{"formula": "gas-phase dissociation WOCl4(thf)⁺ → WOCl3(thf)⁺ + Cl", "case": "thf: tetrahydrofuran", "xc": "ωB97M-V//ωB97X-D3(BJ)", "remark": "not checked against measurements", "energy of dissociation at 0 K [eV]": 0.47}
{"formula": "the aqueous cleavage of the Hf-O bond of Hf(OSiH3)2(OH)-OSiH3 (a cluster model of a silicate of Hf) by HF2⁻", "case": "3 further explicit waters, etchant at 1 mol/L, a path on which the metal first binds the new group", "xc": "ωB97M-V/SMD//B3LYP-D4", "remark": "this method missed its lab check; includes the metal's uptake of water; the metal may hold too few waters; forms with a further bridge, which can be much lower, were left out", "electronic energy of the third intermediate relative to the separated reactants, with the bond whole and a new group other than water on the metal [kJ/mol]": -174.8, "electronic energy of the fourth saddle point (Hf–O dissociation step) relative to the separated-reactant asymptote [kJ/mol]": -135.5, "product complex (PC) electronic energy relative to infinitely separated reactants [kJ/mol]": -177.9}
{"formula": "bare (001) surface of monoclinic HfO2", "case": "surface Hf atom (bonded to 5 O, and to Cl of the adsorbate; 0.9 Å below the adsorbate-free surface's top heavy atom; one of 2 alike) beside intact adsorbed SiCl4, coverage 0.95 per nm²", "xc": "PBEsol ΔSCF on r2SCAN+rVV10 geometries", "remark": "its lab check passed, but had no case like this; the surface is metastable, as it has a lower form; at best metastable, as a reacted form is lower; less sure for a transition metal in a compound", "Hf 4f7/2 binding energy shift relative to the substrate peak [eV]": 0.12}
{"formula": "a-SiC:H with 42 at.% H (modeled as Si40C44H60)", "case": "reaction Si-C + HBr → Si-Br + H-C of one molecule with one Si-C bond, lowest found in a search over such bonds", "xc": "PBE0-D3(BJ) on r2SCAN+rVV10 geometries", "remark": "barely checked against measurements; the glass is a bond-switching model; probably about 0.2 eV too low, to judge by coupled cluster on molecules", "barrier height ΔE‡ relative to the infinitely separated molecule and glass [eV]": 0.37}
{"formula": "bare AlN(10-10)", "case": "band of the Al-N stretch of N bonded to Al and two C (mixed with the symmetric N-C stretch of CH3 bonded to N; one mode per cell) at the reacting site after the step SiMe3(NMe2) → SiMe3* + NMe2*, 0.9 nm² cell", "xc": "rev-vdW-DF2", "remark": "the product may have lower forms", "harmonic wavenumber [cm-1]": 614}
{"formula": "vacant O site near the interface of orthorhombic-phase HfO2(100) on amorphous SiO2", "case": "3.0 Å into the orthorhombic HfO2 from interface 1, total charge 0, reaction: among the atoms of the O vacancy + H2, a step that breaks Hf-H and forms Hf-H and Hf-H", "xc": "DFT (r2SCAN)", "remark": "one path at one site in one model; not checked against measurements", "EFS relative to neutral site + H2(g) [eV]": -1.12}
{"formula": "diamond cubic Si", "sg": "Fd-3m", "case": "S on Si's site next to interstitial F, net spin 0 μB at charge +1 and 1 μB at charge 0", "xc": "hybrid DFT (HSE06)", "remark": "it has rearranged away from the named sites; depends on the cell's size; such barriers missed their lab check, and real ones can be far lower", "Marcus-theory energy barrier to electron capture, initial charge +1 [eV]": 0.02}
{"formula": "a-Al2O3 with Ru(0001) top and bottom electrodes", "case": "Ru atom (bonded to 9 Ru at 2.55 to 2.76 Å; in the electrode's outer plane) in a stack", "xc": "LAK ΔSCF on r2SCAN geometries", "remark": "atoms' shifts narrowly missed their lab check; one small model of the interface; the stack has a lower, rebuilt form", "Ru 3d core-level shift relative to the free RuO4 molecule (solid BE from EF, molecular BE from E_vac) [eV]": -15.67, "shift in Ru 3d binding energy from its average over the electrode's interior ruthenium atoms [eV]": -0.44}
{"formula": "oxygen interstitial (O_i) in the vicinity of the Si(001)–SiO2 interface (structural model 2)", "case": "5.7 Å into the amorphous SiO2 from interface 2, bonded to 1 O + 1 Si at charge 0, bonded to 2 Si at charge -2", "xc": "hybrid DFT (HSE06)", "remark": "one site in one model", "total spin magnetic moment (q = 0) [μ_B]": 0.00, "shortest bond length of the O atom, to O, charge state 0 [angstrom]": 1.434, "IAO charge of the O atom, charge state 0 [e]": -0.50}
{"formula": "Re4 cluster adsorbed on clean MgO(100)", "case": "lowest form found, unreacted with the surface", "xc": "r2SCAN+rVV10", "remark": "this method missed its lab check", "Eb = [n E_adatom/slab − E_cluster/slab − (n − 1) E_slab]/n [eV]": 2.95, "ΔE per atom relative to bulk metal [eV]": 3.87, "per-atom atomization energy of the supported cluster, to free atoms and the bare surface [eV]": 4.09, "energy cost of dividing into two surface-bound clusters with 2 and 2 atoms [eV]": 5.05}
{"formula": "TS2 for HF2⁻-mediated Si–C bond cleavage of Si(CH3)(OH)2–CH3 in water, a cluster model of a low-k organosilicate", "case": "3 further explicit waters, etchant at 1 mol/L, associative path; at this point: Si-C breaks and H transfer", "xc": "ωB97M-V/SMD//B3LYP-D4", "Wiberg bond order between the central Si and the leaving C": 0.35, "partial charge on the central Si from IAO population analysis [e]": 1.78, "IAO atomic charge on the departing C atom [e]": -0.97}
{"formula": "InP", "sg": "F-43m", "case": "In PKA, bonded to 4 P, 144-atom cell at 0 K, kicked about 3° off [111], 3° from pointing at a bonded neighbour, on a line that passes 0.1 Å from the P atom 2.5 Å ahead, one trajectory after a recoil of 11.9 eV", "xc": "HSE06 on r2SCAN geometries", "remark": "not checked against measurements", "stored defect energy after relaxation [eV]": 7.59}
{"formula": "TiO2", "sg": "P4_2/mnm", "case": "rutile-type structure, in tension along [100], other stresses relaxed", "xc": "DFT (r2SCAN)", "remark": "past the first instability in r2SCAN", "separation of the titanium–oxygen neighbours most extended by the load at 2.5% applied tensile strain [angstrom]": 1.994, "separation of the titanium–oxygen neighbours most extended by the load at 5% applied tensile strain [angstrom]": 2.012, "separation of the titanium–oxygen neighbours most extended by the load at 7.5% applied tensile strain [angstrom]": 2.035, "separation of the titanium–oxygen neighbours most extended by the load at 10% applied tensile strain [angstrom]": 2.061, "separation of the titanium–oxygen neighbours most extended by the load at 12.5% applied tensile strain [angstrom]": 2.090, "separation of the titanium–oxygen neighbours most extended by the load at 15% applied tensile strain [angstrom]": 2.123}
{"formula": "an interstitial H2 molecule in amorphous Ga-Zn oxide (Ga:Zn = 5:1)", "case": "mean over sites beside voids", "xc": "HSE06 (relaxed in HSE06) + transition-state theory with r2SCAN prefactors", "remark": "a learned potential made the glass; not checked against measurements", "log10 of the lowest-barrier hop rate per second, H2 → H on metal + hydroxyl, charge 0, 100 °C": 0.4}
{"formula": "amorphous In-Ga oxide (In:Ga = 1:2)", "case": "O atom (neighbours Ga at 1.83 Å (which has 4 O), Ga at 1.85 Å (4 O), In at 2.53 Å (6 O); 2.79 Å from the defect) at an O vacancy (charge +2; the missing O was bonded to 1 In and 3 Ga; nearest metals Ga at 1.8 Å, Ga at 2.3 Å, In at 2.8 Å, Ga at 3.2 Å and Ga at 3.5 Å)", "xc": "DFT (r2SCAN)", "remark": "not checked against measurements; a learned potential made the glass; without the cell's charged background, about 0.2 eV higher per unit of positive charge; with the core hole its sign may differ", "O 1s XPS binding energy shift (initial-state approximation) referenced to the mean of all O sites in the defect-free film [eV]": -0.10, "initial-state O 1s core-level shift (CLS) from the same atom's binding energy in the pristine structure [eV]": -0.41}
{"formula": "bare Pd(111)", "case": "O atom (bonded to H and C, and to Pd of the surface) of intact adsorbed EtOH, coverage 0.95 per nm²", "xc": "r2SCAN on r2SCAN+rVV10 geometries", "Bader charge on O in the ground state [e]": -1.15, "Bader atomic charge q(O) in the core-hole final state, hole charge counted [e]": -0.81, "Bader electrons gained by the adsorbate upon core-hole creation (overestimates the charge transfer)": 0.38}
{"formula": "CH2* → CH* + H* step on the (101) face of Al/Cu-terminated θ-CuAl2", "xc": "RPBE//rev-vdW-DF2", "remark": "not checked against measurements", "ΔE_rxn (species adsorbed separately) [eV]": 0.43}
{"formula": "Hf(NH2)I* dissociation to Hf(NH2)* + I* on the HfN(100) surface exposing both Hf and N", "xc": "RPBE//rev-vdW-DF2", "remark": "close to its periodic image, so may depend on the cell's size; no saddle was found on the path; the top lies below the separated reactants or products", "Ea along the proposed path (from the adsorbed reactant) [eV]": 0.75}
{"formula": "bilayer of GaSe-type Ga2SSe (S-Ga-Ga-Se from the bottom) on H-MoTe2 in AbA BccB stacking", "case": "sites lettered from the bottom, anions in capitals, strained to a common lattice", "xc": "optB86b-vdW", "remark": "not checked against measurements", "potential step (top vacuum minus bottom vacuum) [mV]": 218.0, "interlayer shear mode of rigid layers [cm-1]": 16.0, "rigid-layer compressional mode frequency [cm-1]": 25.9}
{"formula": "oxidative addition PtCl2(CO)(g) + SiHCl3(g) → PtH(SiCl3)Cl2(CO)(g)", "xc": "ωB97M-V//ωB97X-D3(BJ)", "Eckart tunneling correction factor for the highest transition state at 100 °C": 1, "Eckart tunneling correction factor for the highest transition state at 200 °C": 1, "Eckart tunneling correction factor for the highest transition state at 300 °C": 1, "Eckart tunneling correction factor for the highest transition state at 400 °C": 1}
{"formula": "SiH2Cl2 on OH/H-terminated GaAs(110), one OH per top Ga and one H per top As", "case": "coverage 0.74 per nm², reacted: split into SiOH3Cl (with OH from the surface, unbound) and Cl (on Ga), 1 Si-Cl bond opened", "xc": "rev-vdW-DF2//r2SCAN+rVV10", "remark": "not checked against measurements; the surface is metastable, as it has a lower form; other products may be lower", "energy of reactive adsorption from the gas phase, negative for exothermic adsorption [eV]": -1.62}
{"formula": "diamond-cubic Ge", "case": "phosphorus-silicon pair (P_Ge–Si_Ge), at the measured lattice, charge +1, C3v symmetry, atom: the defect's Si, with 1 P and 3 Ge as neighbours", "xc": "DFT (r2SCAN)", "on-site force constant along the stiffest axis (all other atoms fixed) [eV/Å²]": 12.4, "second-largest eigenvalue of the single-atom Hessian (all other atoms frozen) [eV/Å²]": 12.4, "smallest eigenvalue of the on-site force-constant matrix with all other atoms held fixed [eV/Å²]": 10.6}
{"formula": "a-InGaO (In:Ga = 1:5)", "case": "O atom (bonded to 1 In and 2 Ga; 3.13 Å from the defect) at interstitial H (charge +1; as a hydroxyl; nearest metals Ga at 2.5 Å, Ga at 2.6 Å, In at 2.7 Å, Ga at 3.2 Å and Ga at 3.4 Å)", "xc": "DFT (r2SCAN)", "remark": "not checked against measurements; a learned potential made the glass; includes a lasting rearrangement of the glass; without the cell's charged background, about 0.2 eV higher per unit of positive charge; with the core hole its sign may differ", "O 1s XPS binding energy shift (initial-state approximation) referenced to the mean of all O sites in the defect-free film [eV]": 0.56, "initial-state O 1s core-level shift (CLS) from the same atom's binding energy in the pristine structure [eV]": 0.43}
{"formula": "Ni at the Cu(001)/TiN(001) coincidence interface", "case": "one solute atom per 0.83 nm², matched at 13:9 surface cells, rotated by 33.7°, TiN strained by 1.5% and 1.5%", "xc": "RPBE", "remark": "the same calculation in r2SCAN missed its lab check; an idealized interface, with no sites tried inside the TiN", "Rice-Wang change in work of separation per solute atom, solute on the Cu fracture surface (negative if embrittling) [eV]": 0.58}
{"formula": "β-phase Si3N4(10-10) with 4.5 NH2 and 4.5 NH per nm² and 1.5 HF per nm² adsorbed on it", "case": "reaction HF(g) → HF(surface, split or whole), 1.32 nm² cell", "xc": "rev-vdW-DF2//r2SCAN+rVV10", "remark": "not checked against measurements", "integral reaction energy at this coverage, averaged from zero coverage [eV]": -1.51, "coverage-averaged reaction energy, 0.8 nm⁻² → this coverage [eV]": -1.52}
{"formula": "rutile GeO2", "sg": "P4_2/mnm", "case": "chromium atom occupying a germanium lattice site (Cr_Ge), charge +1, spin 1/2, about D2h symmetry, nucleus: Ge with 6 O at 1.86 to 1.90 Å, 2.89 Å from the atom with the most spin, mean of 2 alike", "xc": "r2SCAN on HSE06 geometries", "remark": "the isotropic part lacks core polarization", "⁷³Ge Fermi contact hyperfine interaction [MHz]": -29.7, "uniaxial part (A∥ − A_iso)/2 of the Ge-73 hyperfine tensor [MHz]": -0.79}
{"formula": "H-terminated diamond(100)-(2×1) with one H per dimer atom", "case": "etch step (*C)2(*CH)CH + H(g) → (*C)(*CH)CH2 + *C• (H• breaking the C-C back bond), 1.01 nm² cell", "xc": "transition-state theory on HSE06-D3(BJ)//r2SCAN+rVV10", "remark": "this method missed its lab check on barriers; semilocal DFT tends to lower or remove radicals' barriers", "log10 of the pseudo-first-order rate constant in s⁻¹ per free site, from the gas at 1 Torr and 25 °C": -24.6, "log10 of the pseudo-first-order rate constant in s⁻¹ per free site, from the gas at 1 Torr and 250 °C": -11.9, "log10 of the pseudo-first-order rate constant in s⁻¹ per free site, from the gas at 1 Torr and 600 °C": -5.2}
{"formula": "Ti(cyclo[CCHCHCHCH]) adsorbed on Al-terminated γ-TiAl(110) precovered with 15.3 Al per nm²", "case": "1.37 nm² cell", "xc": "rev-vdW-DF2", "remark": "the surface itself rearranges; the layer rearranges into a higher form than its reference, and a lower one may exist", "sum of net atomic Bader charges over the adsorbate [e]": -0.16, "Δφ on adsorption [eV]": -0.20, "highest harmonic wavenumber of the adsorbate [cm-1]": 3146}
{"formula": "monoclinic Ga2O3", "case": "titanium-vacancy pair (Ti_Ga–V_O), on the Ga site with 6 O neighbours at a mean 2.00 Å and the O site with 4 Ga neighbours at a mean 2.01 Å, net spin 1 μB at charge +2 and 0 μB at charge +1, in a metastable form at charge +1", "xc": "DFT (r2SCAN)", "remark": "one charge is never the lowest (negative U); it has rearranged away from the named sites; the pair isn't bound at some charges", "total mass-weighted distortion ΔQ (+2/+1) [amu^½ Å]": 12.33, "largest atomic displacement between the +2 and +1 charge states [angstrom]": 1.37}
{"formula": "Sb in place of one Ti atom 5.1 Å below the Si/Ti-terminated TiSi(210) surface", "case": "axes b < c < a", "xc": "RPBE on rescaled rev-vdW-DF2 geometries", "remark": "the same calculation in rev-vdW-DF2 missed its lab check on pure metals", "ΔE_sub (Sb from SbH3(g) − 3/2 H2(g), Ti to Ti(s)) [eV]": 3.83}
{"formula": "reaction AlH3(N(CH3)3)* → AlH2(N(CH3)3)* + H* on Mo(110) precovered with 2.9 (CH3)3CN per nm²", "case": "1.75 nm² cell", "xc": "harmonic transition-state theory on optB88-vdW//rev-vdW-DF2", "remark": "the same calculation in rev-vdW-DF2 missed its lab check on clean surfaces' barriers; it may split as it lands; may be too fast, as any rise to the separated fragments isn't counted", "log10 of the forward rate coefficient in s⁻¹ at 200 °C": 11.7, "log10 of the forward rate coefficient in s⁻¹ at 300 °C": 12.0, "log10 of the forward rate coefficient in s⁻¹ at 400 °C": 12.2}
{"formula": "GeTe", "sg": "R3m", "case": "polar rhombohedral structure, in shear on (01-1-1) along [10-11], other stresses relaxed", "xc": "DFT (r2SCAN)", "remark": "past the peak, where the crystal may have given way", "ε⊥ (normal to the slip plane) at shear strain γ = 4.4% [%]": -0.8}